transition-state theory on rev-vdW-DF2//r2SCAN+rVV10 run on bare Mo(110), reaction Ru(acac)2(CO)2 → Ru(acac)(CO)2* + acac* (Ru(acac)2(CO)2 = bis(acetylacetonato)dicarbonylruthenium), 1.54 nm² cell, gas at 10 Pa (remark: this method missed its lab check on sticking probabilities; a higher saddle may lie on the way; a lower path may exist; a structure isn't fully relaxed; an unconfirmed saddle; the saddle may be that of another motion; with estimated vibrations) finished: log kb (base 10, backward reaction, s⁻¹) at 250 °C = 4.3, log10 of the probability of reaction per gas-surface collision at 250 °C = 0.0
transition-state theory on optB88-vdW//r2SCAN+rVV10 run on amorphous HfO2 with 6.7 OH/nm², reaction MoOCl4 → MoOCl3* + Cl*, 1.19 nm² surface unit cell, gas-phase pressure of 10 Pa (remark: r2SCAN+rVV10 missed its lab check on sticking probabilities; a lower path may exist; a proton moves first, over the path's highest saddle; one patch of a glass that a learned potential made; other bonds change too) finished: log kb (base 10, backward reaction, s⁻¹) at 250 °C = 5.8, log10 of the probability of reaction per gas-surface collision at 250 °C = -1.0
transition-state theory on optB88-vdW//r2SCAN+rVV10 run on bare W(110) surface, reaction [C4H9S]* + WCl5 → Cl* + [C4H9S]WCl4 at a full inhibitor layer of butanethiol (bound by BuSH → C4H9S* + ½ H2; 6.1 per nm²), 1.48 nm² surface unit cell, gas-phase pressure of 10 Pa (remark: not checked against measurements; a higher saddle may lie on the way; an inhibitor lifts off the surface, over an unknown barrier; from a constrained structure, not a true saddle; includes a rearrangement of the surface; the top may be a constrained point on the way into the layer; with estimated vibrations) finished: log kb (base 10, backward reaction, s⁻¹) at 400 °C = 8.9, log10 of the probability of reaction per gas-surface collision at 400 °C = -16.8
transition-state theory on optB88-vdW//r2SCAN+rVV10 run on TiN(111) capped by 1 ML O in the next-layer N positions, with one in three O bearing H, reaction O-H* + Hf(NMe2)4 → O-Hf(NMe2)3* + HNMe2 (Hf(NMe2)4 = tetrakis(dimethylamido)hafnium) at a full inhibitor layer of 3-hexyne (bound by hexyne + H* → C6H11*; 3.1 per nm²), less one molecule per cell,, 1.62 nm² surface unit cell, gas-phase pressure of 10 Pa (remark: not checked against measurements; from a constrained structure, not a true saddle; other bonds change too; with estimated vibrations) finished: log kb (base 10, backward reaction, s⁻¹) at 250 °C = 9.5
transition-state theory on ωB97M-V//r2SCAN+rVV10 run on amorphous Si3N4, surface groups: 4.3 NH2/nm² + 4.3 NH/nm², reaction N-H* + Ir(MeCp)(chd) → N-Ir(chd)* + MeCpH (Ir(MeCp)(chd) = (1,3-cyclohexadiene)(methylcyclopentadienyl)iridium), 1.16 nm² surface unit cell, gas-phase pressure of 10 Pa (remark: r2SCAN+rVV10 missed its lab check on sticking probabilities; a higher saddle may lie on the way; includes a surface proton's move; its edge-sharing tetrahedra may be unusually reactive; one patch of a glass that a learned potential made; the slab has a lower form) finished: log kb (base 10, backward reaction, s⁻¹) at 250 °C = 6.5
transition-state theory on HSE06-D3(BJ)//r2SCAN+rVV10 run on Mo native oxide, modeled as a-MoO3 with 4.1 OH/nm², reaction O-H* + MoO2Cl2 → O-MoO2Cl* + HCl at a full inhibitor layer of pyridine (bound by pyridine → C5H4N* + H*; 2.0 per nm²), less one molecule per cell,, 1.46 nm² surface unit cell, gas-phase pressure of 10 Pa (remark: not checked against measurements; a lower path may exist; a structure isn't fully relaxed; from a constrained structure, not a true saddle; one patch of a glass that a learned potential made; the constraint may raise the top; with estimated vibrations) finished: log kb (base 10, backward reaction, s⁻¹) at 400 °C = 4.0
transition-state theory on rev-vdW-DF2//r2SCAN+rVV10 run on hydroxylated hexagonal La2O3(0001), with 10.0 OH per nm², reaction O-H* + Hf(NMe2)4 → O-Hf(NMe2)3* + HNMe2 (Hf(NMe2)4 = tetrakis(dimethylamido)hafnium), 1.20 nm² cell, gas at 10 Pa (remark: this method missed its lab check on sticking probabilities; a lower path may exist; other bonds change too; the slab has a lower form; the surface has many forms, and lower ones may exist) finished: log kb (base 10, backward reaction, s⁻¹) at 250 °C = 7.9, log10 of the probability of reaction per gas-surface collision at 250 °C = -0.1
transition-state theory on optB88-vdW//r2SCAN+rVV10 run on amorphous Al2O3 with 7.2 OH/nm², reaction O-H* + MoO2(acac)2 → O-MoO2(acac)* + Hacac (MoO2(acac)2 = bis(acetylacetonato)dioxomolybdenum) at a full inhibitor layer of acetic acid (bound by AcOH + OH* → C2H3O2* + H2O; 5.4 per nm²), 1.11 nm² surface unit cell, gas-phase pressure of 10 Pa (remark: not checked against measurements; one patch of a glass that a learned potential made; the inhibitors move aside, over an unknown barrier; the reference layer relaxed to a lower form; the slab has a lower form; with estimated vibrations) finished: log kb (base 10, backward reaction, s⁻¹) at 250 °C = 3.3, log10 of the probability of reaction per gas-surface collision at 250 °C = -23.1
transition-state theory on r2SCAN+rVV10 run on bare cubic TaN(100), distorted, reaction MoOCl4 → MoOCl3* + Cl*, 1.54 nm² cell, gas at 10 Pa (remark: this method missed its lab check on sticking probabilities; a structure isn't fully relaxed; other bonds change too; the ideal slab's distortion is peculiar to this cell) finished: log kb (base 10, backward reaction, s⁻¹) at 250 °C = 3.3, log10 of the probability of reaction per gas-surface collision at 250 °C = 0.0
transition-state theory on optB88-vdW//r2SCAN+rVV10 run on bare Ru(0001), reaction RuO4 → RuO3* + O* at a full inhibitor layer of octylphosphonic acid (bound by OctPO3H2 → PC8H18O3* + ½ H2; 5.7 per nm²), less one molecule per cell,, 1.57 nm² cell, gas at 10 Pa (remark: not checked against measurements; a structure isn't fully relaxed; from a constrained structure, not a true saddle; other bonds change too; the reference layer relaxed to a lower form; the top may be a constrained point on the way into the layer; with estimated vibrations) finished: log kb (base 10, backward reaction, s⁻¹) at 250 °C = -2.1, log10 of the probability of reaction per gas-surface collision at 250 °C = 0.0
transition-state theory on HSE06-D3(BJ)//r2SCAN+rVV10 run on rutile SnO2(110) terminated by 4.7 terminal and 4.7 bridging OH groups per nm², reaction O-H* + MoF6 → O-MoF5* + HF, 1.29 nm² surface unit cell, gas-phase pressure of 10 Pa (remark: r2SCAN+rVV10 missed its lab check on sticking probabilities; a lower path may exist; a proton moves first, over the path's highest saddle; other bonds change too; sensitive to the slab's thickness) finished: log kb (base 10, backward reaction, s⁻¹) at 250 °C = 10.1, log10 of the probability of reaction per gas-surface collision at 250 °C = -1.1
transition-state theory on r2SCAN+rVV10 run on AlN(0001) with every outermost Al atom capped by NH2 or NH3 in a 3:1 ratio, after MoO2Br2 reacts at N-H* to give N-MoO2Br* and HBr, reaction MoO2Br* + H2 → MoHO2* + HBr, 1.00 nm² surface unit cell, gas-phase pressure of 10 Pa (remark: not checked against measurements; an unconfirmed saddle; the adsorbed by-product has given its proton to another atom; the polar slab has an unscreened field; the precursor's own reaction is doubtful; with estimated vibrations) finished: log kb (base 10, backward reaction, s⁻¹) at 250 °C = 12.0